Calculated properties

We ran r2SCAN+rVV10 on a loss peak (mostly the O-H stretch of weakly hydrogen-bonded OH bonded to Si; the lower in wavenumber of 2 such) in the infrared difference spectrum (after less before, reacting groups only, field normal to the surface, 20 cm-1 line width) of the step O-HfCl3* + O → O-HfOCl2* + Cl (earlier: HfCl4 binds at O-H and loses Cl as HCl) on SiO2(101) (α-cristobalite, 4.9 single silanols/nm²) (simulation cell of 1.6 nm²) (remark: such values missed their lab check in r2SCAN+rVV10; the product may have lower forms) and found that its harmonic vibrational wavenumber ν̃ is 3708 cm⁻¹.